Simulation summary

Compound; Case; Functional; Remark; Core-level Zr 3d5/2 binding-energy shift (relative to the substrate's own line) [eV]
clean m-ZrO2(-111); "surface Zr atom (bonded to 6 O and H, and to Si of the adsorbate; 1.3 Å below the adsorbate-free surface's top heavy atom) beside reacted Si2H6 (split into SiH3 (on O) and SiH3 (on Zr)), surface concentration Γ = 0.75 nm⁻²"; PBEsol ΔSCF on r²SCAN+rVV10 geometries; "its lab check passed, but had no case like this; other products may be lower; less sure, as electrons probably drifted into a level that the hole pulls down; less sure for a transition metal in a compound"; -0.05